Calculated properties

Compound & Space group & Theory & Remark & Formation energy [eV per atom] \\
\hline
SiGe & P63/mmc, no. 194 & r2SCAN & doubtful: it includes the strain energy of another functional's geometry & 0.47 \\
Ir2Mn5Mg & Amm2, no. 38 & MACE-MPA-0 (machine-learned potential) & - & -0.05 \\